With HSE06 hybrid DFT, we obtain for BaCeNiS3 (space group Cmcm) a maximum absolute local magnetic moment on Ce (atomic-sphere integration) of 0.97 μ_B and a maximum absolute local magnetic moment on Ni (atomic-sphere integration) of 0.92 μ_B.

Calculations on C8H22I4N2Pb (space group P21/c) with r²SCAN+rVV10 yield a second-order elastic constant C46 of -0.9 GPa.

Calculations on C14H12N2O6Zn (space group C2/c) with r²SCAN+rVV10 yield an effective electron mass in the b direction of 4.5 m_0.

Calculations on Ta3Ti (space group P4/mmm) with r2SCAN meta-GGA yield a spectral width of the hyperbolic regime of 0.00 eV and a mean imaginary part of the interband dielectric function from 800 to 2500 nm of 41.

Calculations on Ca2GeSi2 (space group C2/m) with r2SCAN meta-GGA yield an ω_p of 2.27 eV, a root-mean-square Fermi velocity of 4.24 ×10⁵ m/s, a ρ·λ of 44.6 ×10⁻¹⁶ Ω m², an ω_p,min of 1.62 eV, a plasma frequency along the direction where it is highest of 3.02 eV and a resistivity scaling figure of merit ρλ for the best axis of 28.0 ×10⁻¹⁶ Ω m².

Calculations on Er3HoLi4S8 (space group R-3m) with r2SCAN meta-GGA yield a m_e* of 0.49 m_0.

With r2SCAN meta-GGA, we obtain for AgAuIn2 (space group Amm2) an interband imaginary permittivity ε″ at 0.5 eV of 58, an interband imaginary permittivity ε″ at 0.75 eV of 72, an interband imaginary permittivity ε″ at 1 eV of 69, an interband imaginary permittivity ε″ at 1.25 eV of 39, an interband imaginary permittivity ε″ at 1.5 eV of 30 and an interband imaginary permittivity ε″ at 2 eV of 20.

Calculations on Rb(H2)(SeH) (space group Pmc21) with r²SCAN+rVV10 shifted to the HSE06 gap yield a direct absorption onset at α = 1 μm⁻¹ of 4.58 eV, a calculated absorption onset relative to the band gap of 0.25 eV, a direct absorption onset at α = 10 μm⁻¹ of 4.84 eV, a 589 nm absorption coefficient due to k-conserving transitions of 0.00 per μm and a η_max of an ideal 0.5 μm thick solar cell (direct transitions only) of 0.0 %.

With r²SCAN+rVV10, we obtain for C24H30N4O6P2 (space group P-1) a nearest-neighbour bond length d(H–O) of 1.03 Å, a nearest-neighbour bond length d(H–N) of 1.06 Å, a nearest-neighbour bond length d(C–H) of 1.08 Å, a nearest-neighbour bond length d(C–N) of 1.34 Å, a nearest-neighbour C–C distance of 1.37 Å and a nearest-neighbour bond length d(P–O) of 1.51 Å.

With r2SCAN meta-GGA, we obtain for AgF8SrZn2 (space group I-4) an E_form of -2.6 eV atom⁻¹.

Calculations on La2SbSe5 (space group Pbam) with HSE06 hybrid DFT yield a bandgap calculated with spin–orbit coupling (SOC) of 0.00 eV.

Calculations on C6H6F4N4O8 (space group P21/c) with r²SCAN+rVV10 yield an average volume of carbon atoms by Bader partitioning of 5.0 Å3, an average volume of hydrogen atoms by Bader partitioning of 4.3 Å3, an average volume of oxygen atoms by Bader partitioning of 15.0 Å3, an average volume of nitrogen atoms by Bader partitioning of 9.3 Å3 and an average volume of fluorine atoms by Bader partitioning of 14.2 Å3.